Compound & Space group & System & Method & Remark & Result & measured \\
\hline
Li₂CdSnGe₂ & R3m, No. 160 & - & GGA-PBEsol & - & cell volume per atom 20.8 Å³/atom & - \\
Ba₂CuO₂Se & P4/mmm, No. 123 & neutral interstitial Ba, 24-atom cell & GGA-PBE & - & density of states N(E) averaged over approximately EF ± 0.4 eV 0.090 states/eV per atom & - \\
Ga₂AlSbAs₂ & Imm2, No. 44 & - & HSE06@PBE & - & calculated smallest valence-to-conduction band gap at the same k-point 1.117 eV & - \\
KTl₂Bi₃S₆ & C2/m, No. 12 & - & r²SCAN & - & direction-averaged hole mass mh (harmonic mean) 0.528 m0; ω_max(Γ) of the simulation cell 247.0 1/cm; mixing enthalpy with respect to R3̄m TlBiS₂ and R3̄m KBiS₂ -1.166 meV/atom & - \\
Ti5CN4 & C2/m & - & r2SCAN+rVV10 & - & density of states N(E) averaged over approximately EF ± 0.4 eV 0.363 states/eV per atom & - \\
Li2SnN2 & P-3m1 & (10-11) surface, 10.0 Å film & MACE-MPA-0 (machine-learned potential) & - & surface energy γ 1.09 J/m2 & - \\
Bi₄Se₅S & Pm, No. 6 & - & SevenNet-l3i5+D3(BJ) (machine-learned potential) & - & cell volume per atom 27.8 Å³/atom & - \\
MnP-type platinum silicide (001) surface & - & 5.9 Å film & optB88-vdW & - & calculated Eg 0.00 eV & bulk PtSi (B31, Pnma): band gap = 0 eV (a metal, no gap) \\
LaIrIn₅ & P4/mmm, No. 123 & Pt at the Ir position, 1 in 4 & GGA-PBEsol & - & density of states N(E) averaged over approximately EF ± 0.4 eV 0.382 states/eV per atom & - \\
GeSiCSn & R3m & (11-20) surface, 7.5 Å film & GGA-PBEsol & - & calculated smallest valence-to-conduction band gap at the same k-point 0.257 eV & - \\
Nb₂Rh₅Cu₂Al₅ & P4mm, No. 99 & Sn at the Al position (site 4 of 5), 20% Sn & GGA-PBE & doubtful: the average over energy may be far from the value at the Fermi level itself, and can even change the other way & density of states N(E) averaged over approximately EF ± 0.4 eV 0.461 states/eV per atom & - \\
TiPdSi₂ (100) surface & Pmn2₁, No. 31 & 5.9 Å film & GGA-PBEsol & - & work function Φ 4.61 eV & - \\